Calculated properties

formula & space group & case & method & remark & result \\
\hline
tetragonal AuY$_{10}$P$_5$S$_4$ & P4/mmm, No. 123 & - & r2SCAN & - & ⟨ε$_2$^inter⟩ (λ = 800–2500 nm) 14.9; volume-normalized absorption cross-section of a small spherical particle in water, averaged over λ = 700–1350 nm 19.9 μm² per μm³; volume-normalized absorption cross-section of a small spherical particle in water, averaged over λ = 400–700 nm 17.0 μm² per μm³ \\
rhombohedral yttrium chloride & R-3c, No. 167 & - & QSGW & - & calculated E$_g$ 8.7 eV \\
rhombohedral terbium orthoborate & R-3c, No. 167 & - & r2SCAN & 4f moments left out & magnetic moment 0.0 μB/atom \\
orthorhombic NiZrSc & Fmmm, No. 69 & - & r2SCAN & - & bulk modulus B 101 GPa \\
trigonal Ir$_2$BaP$_2$ & P3$_2$21, No. 154 & - & r2SCAN & - & shear elastic modulus 58 GPa; modulus of elasticity 151 GPa \\
C14 Laves phase Re$_2$Tm & - & - & r2SCAN with the coupling to phonons & - & linear specific heat coefficient at the r2SCAN level 8.02 mJ/(mol K²) \\
CaMg2P2 & P-3m1 & - & r2SCAN with independent particles and G0W0's gap, at 589 nm & - & birefringence at 589 nm (if below the direct band gap) 0.060; refractive index n at 589 nm (below the direct band gap) 2.72 \\
half-Heusler MgLiP & - & - & r2SCAN & - & ion-clamped dielectric constant (r²SCAN) 6.17 \\
cubic TaLuRa$_2$O$_6$ & Fm-3m, No. 225 & - & G0W0 with the Bethe-Salpeter equation (from r2SCAN) & - & calculated E$_g$^opt (G0W0+BSE) 5.02 eV; G0W0-BSE energy of the first direct exciton 5.02 eV; calculated exciton binding energy included in the optical gap 0.63 eV \\
orthorhombic ordered Hf$_{0.5}$Ti$_{1.5}$Sn$_3$O$_{10}$ & Cmmm, No. 65 & - & r2SCAN & - & magnetic moment 0.0 μB/atom \\
Tl2TiO3 & Pnma & - & r2SCAN+rVV10 & - & bulk modulus B 34 GPa \\
monoclinic Al$_6$ZnSi$_2$ & C2/m, No. 12 & (11-3) face & r2SCAN+rVV10 & - & surface energy γ 1.0 J/m^2 \\